First-principles data

With ωB97M-V//ωB97X-D3(BJ), we obtain for the dissociative attachment of a free electron to IrH(PF3)3 (gas phase, products Ir(PF3)3⁻ and H) (remark: not checked against measurements) a thermochemical reaction threshold ΔE(0 K) of 0.28 eV.